1. TlSe-type InGaTe2, at 2 GPa: r²SCAN (remark: without LO-TO splitting) maximum zone-center phonon frequency (no LO-TO splitting) 231 cm^-1
2. Mg3HgO4 (space group Pmmm, No. 47): r²SCAN harmonic mean of the directional hole effective masses 1.057 m_e
3. Hf3Ti2In (space group Cmmm, No. 65): r²SCAN lowest zone-center optical phonon frequency (negative if imaginary) 98.42 cm^-1
4. HfZrS4 (space group C2/m, No. 12): PET-MAD-S 1.6+D3(BJ) (machine-learned potential) volume per atom 23.0 A^3/atom
5. cubic CaSiO3 perovskite (space group Pm-3m, No. 221), +2% uniaxial strain along [001]: PBEsol (remark: without LO-TO splitting) maximum zone-center phonon frequency (no LO-TO splitting) 753 cm^-1
6. Ba4N2FBr (space group R-3m): PET-MAD-S 1.6 (machine-learned potential) lowest zone-center optical phonon frequency (negative if imaginary) 30.41 cm^-1
7. Pb5HgSe3Te3 (space group P3m1, No. 156): PBEsol (remark: without LO-TO splitting) maximum zone-center phonon frequency (no LO-TO splitting) 136 cm^-1
8. Y3CuSi2Al3 (space group P-62m, No. 189): PBEsol room-temperature resistivity 36.4 μΩ cm
9. Cu3GeS4 (space group I-42m, No. 121), on the lattice of Ag3GeS4: rev-vdW-DF2 DOS within ~0.2 eV of E_F 0.792 states/eV per atom
10. Zr3Sc3Ru2Pt4 (space group I4/mmm, No. 139): MACE-MPA-0 (machine-learned potential) volume per atom 18.1 A^3/atom
11. NbWGe2Si2 (space group P4mm, No. 99): PET-OMAD-S (machine-learned potential) lowest zone-center optical phonon frequency (negative if imaginary) 125.7 cm^-1
12. TiCo2In (space group Fm-3m, No. 225): OFR2 formation energy -0.30 eV/atom
13. CaGeTe2 (space group Pm, No. 6): SCAN+rVV10 (remark: doubtful) m_e* 0.21 m_e
14. Pt6Ag2B (space group Fm-3m, No. 225): PBEsol (remark: doubtful) DOS within ~0.2 eV of E_F 0.845 states/eV per atom
15. CuAuZnGeTe4 (space group I-4, No. 82): PET-MAD-S 1.6 (machine-learned potential) bulk modulus 53 GPa
16. TiMo6Ga (space group Amm2): PBEsol lowest zone-center optical phonon frequency (negative if imaginary) 119.4 cm^-1, dimensionless electron–phonon coupling λ_el-ph 0.731, electronic mean free path at T = 300 K 3.489 nm
17. AuTlBr4 (space group C2/m, No. 12), -2.25% biaxial strain in the (010) plane: rVV10 computed minimum vertical band gap 0.584 eV
18. Ca3S2Te (space group P-3m1, No. 164): TASK m_e* 0.42 m_e
19. Ba4Sn3GeO12 (space group P1, No. 1): PBEsol harmonic mean of the directional hole effective masses 4.259 m_e, modulus of rigidity (Hill average) 27.42 GPa, Young's modulus E in the Hill approximation 69.02 GPa, highest Gamma-point phonon wavenumber of the calculated cell 761.4 cm^-1, Poisson's ratio from the Hill-averaged bulk and shear moduli 0.258, aggregate compressional wave velocity V_P 3.945 km s⁻¹
20. LiZrSe2 (space group P-3m1): HSE06 volume per atom 19.9 A^3/atom
21. Li7TaO6 (space group R3, No. 146), -1.2% uniaxial strain along [0001]: r²SCAN static ε_r 12.1
22. Mg2Cd3S5 (space group Imm2): HSE06 computed bandgap energy 2.76 eV
23. Ba2PbSnSe3S (space group Pm, No. 6), +2% uniaxial strain along [001]: PBEsol volume per atom 30.8 A^3/atom
24. TaAsO5 (space group P4/nmm, No. 129), on the lattice of TaPO5: HSE06 average distance from each atom to its closest neighbor 1.692 angstrom, As-site bond length averaged over the 4 nearest neighbours 1.646 angstrom
25. Sn3S4Se2 (space group C2/m): r²SCAN+D3(BJ) (remark: doubtful) m_e* 0.40 m_e
26. Ga3AlPAs3 (space group Pmm2): GFN1-xTB (tight binding) (remark: without LO-TO splitting) maximum zone-center phonon frequency (no LO-TO splitting) 376 cm^-1
27. BeZnS2 (space group P3m1), -3% uniaxial strain along [1-100], other dimensions held: MACE-MPA-0 (machine-learned potential) energy relative to the unstrained structure 6.545 meV atom⁻¹, uniaxial normal stress (compression negative) -4.131 GPa
28. NbRh2Pd (space group P4/mmm, No. 123): r²SCAN theoretical density 11.44 g/cm3, average distance from each atom to its closest neighbor 2.733 angstrom, lattice parameter along the a axis 3.940 angstrom, lattice constant c 3.790 angstrom, Nb-site bond length averaged over the 12 nearest neighbours 2.751 angstrom
29. BeCdPo2 (space group Pmn2_1, No. 31): PET-MAD-S 1.6 (machine-learned potential) (remark: without LO-TO splitting) maximum zone-center phonon frequency (no LO-TO splitting) 419 cm^-1
30. CaGa2Se2Te2 (space group Cccm, No. 66): PBEsol volume per atom 27.5 A^3/atom
31. ZrRuFeSn (space group F-43m, No. 216): MACE-MPA-0 (machine-learned potential) (remark: without LO-TO splitting) maximum zone-center phonon frequency (no LO-TO splitting) 199 cm^-1
32. double perovskite Sr2AlTaO6 (space group Fm-3m), +1.2% uniaxial strain along [001]: r²SCAN (remark: without LO-TO splitting) maximum zone-center phonon frequency (no LO-TO splitting) 863 cm^-1